H2S adsorbed on graphite(0001) (coverage 0.77 per nm², intact) was studied in RPBE-D3//r²SCAN+rVV10 (remark: not checked against measurements), where its adsorption energy (negative if bound) equals -0.19 eV.
Within HISS, the vacancy–zirconium complex (V$_{O}$–Zr$_{Hf}$) in monoclinic HfO$_2$ [P2$_1$/c, No. 14] (at the O site with 3 Hf neighbors (average distance 2.08 Å), spin moment 0 μB in the +2 charge state and 1 μB in the +1 charge state) (remark: this method missed its lab check) is found to have a transition level above valence band (+2/+1) of 4.19 eV and a transition level below conduction band (+2/+1) of 2.38 eV.